W at the Ti position (W_Ti) in TiCrCN in R3m (under +2% of biaxial strain in the (0001) plane, 25% W) was studied in DFT (r2SCAN) (remark: not the ground state; doubtful), where its density of states within about 0.4 eV of the Fermi level equals 0.253 states/eV per atom and its spin polarisation near the Fermi level equals -17.87 %.

Ga2NAs in P3m1 was studied in r2SCAN+rVV10, where its density of states within about 0.2 eV of the Fermi level equals 0.122 states/eV per atom.

AgCu3Mg2 in R-3m was studied in PET-OMat-S (machine-learned potential), where its shear modulus (Hill average) equals 30.78 GPa, its Young's modulus (Hill average) equals 82.28 GPa, its highest zone-centre vibration of the computed cell equals 288.2 cm⁻¹, its Poisson's ratio (Hill average) equals 0.337, its longitudinal speed of sound in a polycrystal equals 4.515 km/s and its transverse speed of sound in a polycrystal equals 2.241 km/s.

Within r2SCANh, Y2GaSc9N12 in C2/m is found to have a theoretical band gap of 1.2 eV.